{"compound": "tetragonal Co3PdNi2(101) slab", "space_group": "P4/mmm", "system": "9.8 Å film", "method": "vdW-DF2", "density of states within about 0.2 eV of the Fermi level [states/eV per atom]": 1.309, "spin polarisation near the Fermi level [%]": -78.98, "largest spin moment on one atom [μB]": 1.923}
{"compound": "orthorhombic SrPtO3", "space_group": "Cmcm", "system": "neutral Pt vacancy (V_Pt), 30-atom cell, from the pure elements", "method": "LDA", "remark": "doubtful: it includes the strain energy of another functional's geometry", "formation energy [eV]": 4.30}
{"compound": "tetragonal Nb2PdSi2", "space_group": "P4/mbm", "system": "Ti incorporated on the Nb sublattice (Ti_Nb), 1 in 12", "method": "r²SCAN", "substitution energy [eV]": -0.49}
{"compound": "rhombohedral Na3SmBr6", "space_group": "R-3", "method": "GGA-PBEsol", "net magnetic moment [μB/atom]": 0.50}